DFT results

With DFT (LDA), we obtain for Cs3La3Te5S (space group Cm) (remark: doubtful: it includes the strain energy of another functional's geometry) an E_mix (ref. CsLaTe2 and CsLaS2, both R3m) of 9.274 meV per atom.
With DFT-PBEsol, we obtain for Ba2ScAgO4 (space group P4/mmm) a bulk modulus K of 92 GPa.
With SevenNet-l3i5 (machine-learned potential), we obtain for SrBaTi2N4 (space group P4mm) an elastic constant C44 of 36.75 GPa, a Voigt-Reuss-Hill Poisson ratio ν_VRH of 0.317, an isotropic aggregate VP of 5.605 km/s, a speed of sound (shear waves, polycrystal) of 2.901 km/s and a θD^el of 387.4 K.
Calculations on Cd3Zn2Te5 (space group R3m) with DFT (r2SCAN) (remark: without LO-TO splitting) yield a maximum zone-center phonon frequency (no LO-TO splitting) of 185 cm^-1.
Calculations on LiO (space group P-62m) (+2% uniaxial strain along [1-100]) with PET-OMAD-S (machine-learned potential) yield an orientation-averaged phonon thermal conductivity at 300 K of 5.574 W/(m K), a phonon thermal conductivity κph in the plane normal to c at 300 K of 4.479 W/(m K), a phonon thermal conductivity along the c-axis at 300 K of 7.765 W/(m K) and a lattice thermal conductivity (κxx + κyy + κzz)/3 at 300 K with one isotope per element of 5.592 W/(m K).
With hybrid DFT (HSE06), we obtain for AlGeP (space group P3m1) a theoretical lowest direct bandgap of 1.789 eV.
With HISS, we obtain for Ga4Al3N7 (space group R3m) (lattice fixed to that of Sc4Al3N7) a theoretical band gap of 2.83 eV.
With DFT-PBEsol, we obtain for Li2LaAlO4 (space group I-42m) (+2.4% biaxial strain in the (110) plane, other dimensions held) an E(ε) − E(0) of 9.642 meV per atom and a direction-averaged in-plane stress σip (positive for tension) of 5.449 GPa.